Simulation summary

compound, space group, theory, energy of formation [eV/atom]
strontium magnesium platinum arsenide (Sr2MgPt3As4), "P-4m2, #115", r2SCAN, -0.9
Ti5MnIr6 intermetallic, "P2/m, #10", r2SCAN, -0.9